Simulation summary

TiNb3Pd8 [Immm] was studied in WC, where its density of states within about 0.4 eV of the Fermi energy equals 0.628 states/eV per atom.
ScZn2Si [P4/mmm] was studied in PBEsol, where its cell volume per atom equals 15.3 A^3/atom.
MgSc2Cu [P4/mmm] was studied in PBEsol, where its room-temperature resistivity equals 39.8 μΩ cm.
TiVTa2O8 [Imm2] was studied in MACE-MPA-0 (machine-learned potential), where its cell volume per atom equals 11.7 A^3/atom.
SrCu2S2 [I4/mmm] was studied in PBEsol, where its frequency of the lowest Γ-point optical mode (negative values denote imaginary frequencies) equals 82.04 cm-1.
Nb9Fe2Ru [C2/m] was studied in PBEsol, where its mean separation ⟨d⟩ between ruthenium and its 8 closest neighbors equals 2.753 angstrom and its mean separation ⟨d⟩ between iron and its 8 closest neighbors equals 2.734 angstrom.
Sr2MgSe3 [P-3m1] was studied in TASK, where its me* equals 0.42 m0.
Within r²SCAN+rVV10, PdSiS3 [C2/m] is found to have a shortest bond length from Si to its first coordination sphere of 2.135 angstrom and a distance from silicon to the furthest atom in its first coordination sphere of 2.156 angstrom.